SrAuBi (P63mc), (11-20) surface, 4.8 Å film by HSE06 => ionization potential 4.01 eV
TlPO3 (P21/c), (001) surface, 18.1 Å film by r2SCAN => ionization potential 6.94 eV
SiBiTe3, sheet by HISS => ionization potential 6.03 eV
Cs2AuMnBr6 (I4/mmm), (100) surface, 3.9 Å film by HSE06 => ionization potential 6.70 eV
PbCd2Se3 (C2/c), (010) surface, 6.2 Å film by r2SCAN => ionization potential 4.65 eV
InSbO3 (R3m, no. 160), (11-20)-oriented surface, film 11.9 angstroms in thickness by TASK (remark: doubtful: the cells may differ in a second way, such as a distortion that only some of them made, so their differences needn't come from the stated change) => ionization potential 6.84 eV
PbSnSe2 (Cmmm, no. 65), (0 0 1)-oriented surface, film 15.1 angstroms in thickness by r2SCAN+rVV10 => ionization potential 4.11 eV
Sn2PtS6 (C2/m, no. 12), nanosheet, 2 monolayers by rVV10 => ionization potential 6.45 eV
SnPtO4 (C2/m, no. 12), nanosheet, number of layers: 1 by r2SCAN+D3(BJ) => ionization potential 7.69 eV
LiCaCoH6 (F-43m, no. 216), (1 1 0)-oriented surface, film 7.1 angstroms in thickness by r2SCAN => ionization potential 5.21 eV
Zr2TiGeO8 (Imm2), (100) surface, 9.9 Å film by MVS => ionization potential 7.25 eV
SrGe2I6 (C2/m, no. 12), nanosheet, 2 monolayers by r2SCAN+rVV10 => ionization potential 6.29 eV
In2MnZr2S6 (C2/m, no. 12), (0 1 0)-oriented surface, film 5.4 angstroms in thickness by HSE06 (remark: not the ground state) => ionization potential 5.17 eV
LuO2 (C2/m, no. 12), (0 1 0)-oriented surface, film 3.6 angstroms in thickness by r2SCAN+SOC => ionization potential 5.13 eV
B2S2O9, Vac_O^{0} defect (site 5 of 5) in a sheet, supercell size: 52 atoms by HSE12s (remark: doubtful) => ionization potential 10.19 eV
CsAuTe (Pmma, no. 51), (0 0 1)-oriented surface, film 7.3 angstroms in thickness by EV93 => ionization potential 2.97 eV
Sr2RuH6 (Fm-3m, no. 225), (1 1 0)-oriented surface, film 5.3 angstroms in thickness by TM => ionization potential 3.78 eV
Cs5CuBi2 (R-3m), (11-20) surface, 9.7 Å film by PBEsol => ionization potential 2.26 eV
PbF3, film, in (001) orientation,, thickness ≈ 9 Å, Cl substituted for the outermost F by PBEsol => ionization potential 7.80 eV
HfSnPtSe6, sheet by r2SCAN => ionization potential 6.08 eV
K4HgP2 (R-3m), (11-20) surface, 11.2 Å film by r2SCAN => ionization potential 2.71 eV
Ge2SnF8, Sn_Ge^{0} defect in a sheet, supercell size: 33 atoms by HISS (remark: doubtful) => ionization potential 8.04 eV
ordered In0.875Ga0.125Se, Se_In^{0} defect (site 1 of 3) in a sheet, supercell size: 32 atoms by PBEsol (remark: doubtful) => ionization potential 5.82 eV
SrCa2N2 (P-3m1, no. 164), (11-20)-oriented surface, film 7.9 angstroms in thickness by mBEEF => ionization potential 2.84 eV
KLiO (Cmce, no. 64), (1 1 0)-oriented surface, film 12.8 angstroms in thickness by HISS => ionization potential 3.78 eV
BaMgY2O5 (Immm, no. 71), (1 0 0)-oriented surface, film 7.5 angstroms in thickness by HSE12 => ionization potential 5.15 eV
ordered In0.5Ga0.25Al0.25Te (I-42m, no. 121), (1 0 0)-oriented surface, film 4.1 angstroms in thickness by HISS => ionization potential 5.73 eV
ZnSnAsSb (Cc, no. 9), (0 1 0)-oriented surface, film 4.3 angstroms in thickness by r2SCAN => ionization potential 5.06 eV
CdCo2F6 (P-31m, no. 162), (10-10)-oriented surface, film 9.0 angstroms in thickness by HSE06 => ionization potential 7.24 eV
Zn3Se2Te (P63mc), (10-10) surface, 3.5 Å film by r2SCAN => ionization potential 5.55 eV
ordered Hf0.75Zr0.25Se1.5Te0.5 (Cm, no. 8), nanosheet, number of layers: 1 by HSE06+D3 => ionization potential 5.44 eV
ordered Cd0.6Zn0.4Se0.2Te0.8 (R3m, no. 160), (11-20)-oriented surface, film 4.4 angstroms in thickness by HSE06 => ionization potential 5.98 eV